Computed values

AlSiTe3 (P-31m) by HSE06 hybrid DFT => calculated electronic band gap 1.79 eV
Fe2ThSiC(131) surface (Cmcm) by r2SCAN meta-GGA => surface energy σ 2.10 J/m²
Cr3V5 (P4/mmm) by r2SCAN meta-GGA => D_calc 6.75 g/cm3, energy relative to competing phases 20 meV atom⁻¹, cohesive energy per atom 4.21 eV/atom, density of states at the Fermi level 0.99 per eV per atom
Ga4Cu3NdO12 (Im-3) by r2SCAN+U (on a learned potential's structures, which DFT didn't relax again where its forces were small, with any size correction from that potential's own relaxations) => migration energy for vacancy-mediated O diffusion along the most favorable pathway 1.05 eV
Al3Nb3C (Fd-3m) by r2SCAN meta-GGA => formation energy -0.51 eV/atom
In3Se2S2 (C2/m) by r2SCAN+rVV10 => net spin moment 0.00 μB/atom
Ta2HfC3 (Immm) by r2SCAN+rVV10 => D_calc 13.95 g/cm3, energy relative to competing phases 4 meV atom⁻¹, cohesive energy per atom 8.63 eV/atom, density of states at the Fermi level 0.26 per eV per atom
AgTlTe (Pnma), neutral Ag vacancy by r2SCAN+rVV10 => vacancy-induced change in total magnetic moment 0.00 μ_B
Nb3Se2 (I4/mmm) by optB86b-vdW => formation energy -0.62 eV/atom
CoSc7W12O48 (P1) by r2SCAN meta-GGA => D_calc 4.59 g/cm3, energy relative to competing phases 17 meV atom⁻¹, cohesive energy per atom 6.58 eV/atom
Al3LaSrO7 (Cmm2) by r2SCAN+rVV10 => formation energy -3.48 eV/atom
Zn2Na2Se3 (C2/c) by r2SCAN+rVV10 => D_calc 4.30 g/cm3, energy relative to competing phases 8 meV atom⁻¹, cohesive energy per atom 2.99 eV/atom
Sc3TiN4 (Cmmm), (201) surface by RPBE (remark: on (201), O next to Sc, H to N and Sc) => dissociation barrier of adsorbed H2O (RPBE) 0.15 eV, H2O dissociation TS energy (RPBE) -0.20 eV
Cd4Te2SeS (I-42m) by HSE06 hybrid DFT => calculated min. direct gap 1.38 eV
Sr7Al16GeSi16O64 (P-3), no spin by r2SCAN meta-GGA => D_calc 3.05 g/cm3, cohesive energy per atom 6.37 eV/atom
Sc2Ti2N3 (C2/m), interstitial Cu by r2SCAN meta-GGA => interstitial copper binding energy -2.62 eV, change in cell volume induced by one extra copper atom 10.9 Å³, Cu-induced change in net cell magnetic moment (one atom added) 0.00 μ_B